Simulation summary

Compound	Space group	Case	Method	Remark	Zr-91 spin-dipolar hyperfine constant A_dip (A∥ = A_iso + 2A_dip) [MHz]
m-zirconium dioxide	-	pair made of a substitutional Al impurity at the Zr site and H in an interstitial position, charge -1, spin 1/2, about C1 symmetry, nucleus: Zr with 7 O at 2.07 to 2.32 Å, 3.32 Å from the atom with the most spin	r2SCAN on HSE06 geometries	hardly checked against measurements for such a metal; this charge is never the stable one; the orbital term is left out, and may be large; the isotropic part lacks core polarization; in a test radical the isotropic part was over 25% off the all-electron value	-2.01
HZO (HfZrO4)	Pc, no. 7	pair made of a substitutional Sr impurity at the Hf site and a substitutional Sr impurity at the Hf site, polar orthorhombic phase, Hf and Zr in alternate (001) planes, charge -1, spin 1/2, about C1 symmetry, nucleus: Zr with 7 O at 2.02 to 2.29 Å, 3.99 Å from the atom with the most spin	PBEsol on HSE06 geometries	this charge is never the stable one; the isotropic part lacks core polarization	-6.46